Calculated properties

Ca2Zn2In (P4/mbm), neutral Ca vacancy, 30-atom cell by DFT (r2SCAN) => D(E) averaged from about 0.4 eV below to about 0.4 eV above EF 0.527 states/eV per atom
ZrPdSn intermetallic (P6_3/mmc, no. 194) by hybrid DFT (HSE06) => D(E) averaged from about 0.4 eV below to about 0.4 eV above EF 0.537 states/eV per atom
beta-Ti3Au (Pm-3n), Zr substituting for Au, 25% Zr by BLYP => D(E) averaged from about 0.4 eV below to about 0.4 eV above EF 1.358 states/eV per atom
SrAgAl6 intermetallic (P4/mmm, no. 123), neutral Sr vacancy, 32-atom host supercell by OFR2 => D(E) averaged from about 0.4 eV below to about 0.4 eV above EF 0.290 states/eV per atom
AgCuNiSn (Ama2) by DFT-PBEsol => D(E) averaged from about 0.4 eV below to about 0.4 eV above EF 0.428 states/eV per atom
hafnium selenide Hf2Se3 (R-3, no. 148) by DFT-PBEsol => D(E) averaged from about 0.4 eV below to about 0.4 eV above EF 0.399 states/eV per atom
ordered NpAs0.5P0.5 (P4/mmm, no. 123) by LDA+SOC => D(E) averaged from about 0.4 eV below to about 0.4 eV above EF 2.418 states/eV per atom, largest on-site spin moment 3.142 μ_B, largest magnitude of the atomic orbital moment μL 2.475 μ_B
CoNi3Al4 intermetallic (Pmmm, no. 47), Au-on-Co substitution, 1 out of 4 by DFT-PBEsol => D(E) averaged from about 0.4 eV below to about 0.4 eV above EF 0.485 states/eV per atom, spin polarisation near the Fermi level -2.34 %, total spin magnetic moment of the cell 0.831 μ_B, largest on-site spin moment 0.298 μ_B